First-principles data

Calculations on the gas-phase reaction WF6(AsH3) → WF6 + AsH3 with PBE0-D3(BJ) (remark: a ligand is only loosely held) yield a W-As bond length to the leaving ligand in the reactant of 4.603 angstrom, a summed Wiberg-Mayer bond order to the departing ligand of 0.00, a Bader charge of the leaving ligand in the reactant of 0.01 e and an electronic dissociation energy to frozen fragments of 6 kJ mol⁻¹.
With r²SCAN (VASP), we obtain for Cd_In at the (111) intrinsic stacking fault in InP (indium monophosphide) in F$\bar{4}$3m, no. 216 (charge -1) (remark: not checked against measurements; uncertain by about 0.005 eV from the potential step across the fault) a dopant segregation energy at the site closest to the fault plane, taken from the side of the polar fault with the lower dopant energy, negative values meaning segregation is favored of 0.023 eV and a dopant segregation energy at the most favorable site near the fault, taken from the side of the polar fault with the lower dopant energy, negative values meaning segregation is favored of 0.003 eV.
With HSE06 on r²SCAN geometries, we obtain for a Ga atom (bonded to 4 O; 2.48 Å from the defect) at an O vacancy holding two H (charge 0; as two H on metals; the missing O was bonded to 1 In, 1 Ga and 2 Zn; nearest metals Ga at 1.8 Å, Zn at 1.8 Å, Zn at 2.5 Å, In at 2.9 Å and Zn at 3.5 Å) in non-crystalline In–Ga–Zn oxide with [In]:[Ga]:[Zn] = 1:3:6 (remark: such values missed their lab check; a learned potential made the glass; includes a lasting rearrangement of the glass; the sign means little, as η is near 1) a ⁷¹Ga quadrupole coupling C_Q (eQV_zz/h) of -17.7 MHz.
With r²SCAN, we obtain for a free-standing wire, 0.79 nm across and running along [100], of NiAl (nickel monoaluminide) in Pm$\bar{3}$m, no. 221 (12 atoms per repeat, as Al6Ni6) (remark: magnetic here, unlike the bulk, perhaps spuriously; functionals differ widely on its moments; its moments gain little, and may vanish with more k-points) a highest atom-resolved magnetic moment of 0.33 Bohr magnetons, a min. on-site moment μ$_{min}$ (negative if antiparallel to μ$_{max}$) of -0.02 Bohr magnetons and a summed site magnetic moments Σm_i per 12-atom cell of 0.79 Bohr magnetons.
With r²SCAN, we obtain for an O atom (bonded to 3 In and 1 Zn; 3.68 Å from the defect) at an O vacancy (charge +2; the missing O was bonded to 3 In and 1 Ga; nearest metals Ga at 2.1 Å, In at 2.4 Å, In at 2.4 Å, In at 2.6 Å and In at 3.1 Å) in a-InGaZnO$_4$ (low density, 5.53 g/cc) (remark: not checked against measurements; a learned potential made the glass; without the cell's charged background, about 0.2 eV higher per unit of positive charge; with the core hole its sign may differ) an initial-state ΔBE(O 1s) vs. the O mean in the defect-free film of 0.45 eV and an O 1s binding energy shift without final-state effects, relative to the same atom in the absence of the defect of 0.14 eV.
Calculations on electron-induced heterolytic cleavage of an isolated Si$_2$F$_6$ molecule into SiF$_3$⁺ and SiF$_3$⁻ ions (parent molecule: hexafluorodisilane) with B2GP-PLYP-D3(BJ)//ωB97X-D3(BJ) (remark: not checked against measurements) yield a thermodynamic threshold energy at 0 K of 10.42 eV.
With PBEsol, we obtain for AlN (wurtzite), Ca content 16.7% and Zr content 16.7% of cation sites ((0001) film at -3% biaxial strain, one quasi-random Al32Ca8Zr8N48 cell) (remark: not checked against measurements) an open-circuit LA velocity along c, v$_L$^D of 8.57 km s⁻¹.
Calculations on adsorbed Ti cluster of size n = 6 on Ti(0001) (lowest form found, unreacted with the surface) with RPBE (remark: the same calculation in r2SCAN+rVV10 missed its lab check; the slab's magnetism may be an artefact) yield an average adatom–adatom binding energy per atom of the cluster, isolated-adatom reference (positive = attractive) of 0.38 eV, a binding energy of one atom to the rest of the adsorbed cluster, relative to an isolated adatom (positive if bound) of 0.64 eV, an E$_{form}$ per atom (vs. bulk metal) of 0.33 eV, a per-atom atomization energy of the supported cluster, to free atoms and the bare surface of 4.49 eV, a reaction energy for dissociation into adsorbed fragments of 4 and 2 atoms of 0.82 eV and a reaction energy for dissociation into adsorbed fragments of 3 and 3 atoms of 0.31 eV.
Calculations on the reaction Ru(EtCp)(NC4H4) → Ru(EtCp)* + NC4H4* (Ru(EtCp)(NC4H4) = (ethylcyclopentadienyl)(pyrrolyl)ruthenium) on clean (110) facet of W (1.13 nm² cell) with rev-vdW-DF2//r²SCAN+rVV10 (remark: r2SCAN+rVV10 missed its lab check on barriers; a higher saddle may lie on the way) yield an apparent barrier (transition state vs. separated reactants) of -3.77 eV.
Calculations on the gas-phase dissociative ionization e⁻ + 4-MeOC6H4NH2 → C6H6NO (SMILES Nc1ccc([O])cc1) + CH3⁺ + 2 e⁻ (parent molecule: 4-methoxyaniline) with r²SCAN-D4//ωB97X-D3(BJ) yield a thermodynamic threshold energy at 0 K of 12.21 eV.
With rev-vdW-DF2, we obtain for the reaction Mo(s) + MoBr4(g) → 2 MoBr2(s) (remark: this method missed its lab check, putting depositions too far uphill) a reaction energy (electronic) of -2.62 eV, a Δ$_r$G at 200 °C, p$_i$ = 1 bar for every gas of -1.41 eV, a Δ$_r$G at 300 °C, p$_i$ = 1 bar for every gas of -1.17 eV and a Δ$_r$G at 400 °C, p$_i$ = 1 bar for every gas of -0.94 eV.
With LDA, we obtain for GaN with 33.3% cation-site In doping in the layered-hexagonal (h-BN-type) phase, layers held planar (clamped to the wurtzite phase's (0001) plane at +2% biaxial strain, one quasi-random Ga32In16N48 cell) (remark: not checked against measurements) a total energy difference with respect to the wurtzite-phase film of 428.4 meV per formula unit.